DFT results

We ran r2SCAN+rVV10 on the band of the twist of CH2 bonded to C and N (mixed with the wag of CH2 bonded to C and N; the higher in wavenumber of 2 such; one mode per cell) at the reacting site before the step O-SiH2(NEt2)* + H2O → O-SiH2(OH)* + HNEt2 (earlier: SiH2(NEt2)2 binds at O-H and loses NEt2 as HNEt2) on a-InGaZnO4 terminated by OH at an areal density of 6.9 nm⁻² (1.2 nm² supercell) (remark: one small patch, and a learned potential made the glass) and found that its share of the named motion in the band is 54 %. We ran r2SCAN+rVV10 on the band of the Si-O stretch of OH bonded to Al and Si (one mode per cell) at the reacting site before the step Al-O-H* + HfCl4 → Al-O-HfCl3* + HCl (earlier: AlMe3 monomer binds at O-H and loses Me as CH4, then H2O replaces the grafted group's Me with OH, releasing CH4 (twice)) on OH-terminated α-cristobalite SiO2(101) with 4.9 single Si-OH groups per nm² (1.6 nm² supercell) (remark: less sure, as it couples to atoms that were held) and found that its share of the named motion in the band is 80 %. We ran r2SCAN+rVV10 on the band of the rock of CH3 bonded to N (mixed with the antisymmetric deformation of CH3 bonded to N; the highest in wavenumber of 3 such; 4 modes per cell) at the reacting site after the step Ti(NMe2)4 → Ti(NMe2)3* + NMe2* on bare iridium (111) substrate (1.0 nm² supercell) (remark: the product may have lower forms) and found that its share of the named motion in the band is 71 %. We ran r2SCAN+rVV10 on the band of the rock of NH2 bonded to Al and Hf (mixed with the antisymmetric Al-N stretch of NH bonded to three Al; one mode per cell) at the reacting site after the step N-H* + N-Hf(NH2)3* → (N)2Hf(NH2)2* + NH3 (earlier: HfCl4 binds at N-H and loses Cl as HCl, then NH3 replaces the grafted group's Cl with NH2, releasing HCl (three times)) on AlN(10-10), with one NH2 on each top Al and one H on each top N (0.9 nm² cell) (remark: the product may have lower forms) and found that its share of the named motion in the band is 29 %. When the band of the antisymmetric Si-N stretch of NH bonded to two Si (mixed with the bend of SiH bonded to three N; bend of NH bonded to two Si; 9 modes per cell) on β-Si3N4(0001) with 6.0 Si-H and 6.0 NH per nm² (1.5 nm² supercell) is calculated with r2SCAN+rVV10, the share of the named motion in the band is 63 %. We ran r2SCAN+rVV10 on the band of the skeletal bend at Hf bonded to six O (mixed with the Mo-O stretch of O bonded to two Hf and Mo; skeletal bend at Mo bonded to Cl and five O; one mode per cell) at the reacting site before the step O-H* + O-MoO2Cl* → (O)2MoO2* + HCl (earlier: MoO2Cl2 binds at O-H and loses Cl as HCl) on hydroxylated monoclinic HfO2(001) slab carrying 7.6 bridging OH groups per square nanometer (1.1 nm² supercell) (remark: less sure, as it couples to atoms that were held) and found that its share of the named motion in the band is 18 %. We ran r2SCAN+rVV10 on the band of the bend of CH bonded to two C and Ru (mixed with the C-C stretch of CH bonded to two C and Ru; the 4th highest in wavenumber of 7 such; 2 modes per cell) at the reacting site after the step Ru(chd)(CO)3 → Ru(chd)(CO)2* + CO (chd = 1,3-cyclohexadiene) on hydroxylated (0001) surface of α-Al2O3 at a bridging OH coverage of 15.3 nm⁻² (1.4 nm² supercell) (remark: the product may have lower forms) and found that its share of the named motion in the band is 52 %. We ran r2SCAN+rVV10 on the band of the Mo-Cl stretch of Cl bonded to Mo (mixed with the motion of the slab's own bonds; one mode per cell) at the reacting site after the step Si-H* + MoCl5 → Si-MoCl4* + HCl on hydrogen-terminated silicon (100)-(2×1) with one hydrogen atom at each end of every dimer (1.2 nm² supercell) (remark: the product may have lower forms; less sure, as it couples to atoms that were held) and found that its share of the named motion in the band is 50 %. We ran r2SCAN+rVV10 on the band of the twist of NH2 bonded to two Mo (mixed with the wag of NH2 bonded to two Mo; the higher in wavenumber of 2 such; one mode per cell) at the reacting site after the step N2H4 → NH2* + NH2* (N2H4 dissociates at its N-N bond) on bare molybdenum (110) substrate (1.1 nm² supercell) (remark: the product may have lower forms) and found that its share of the named motion in the band is 54 %.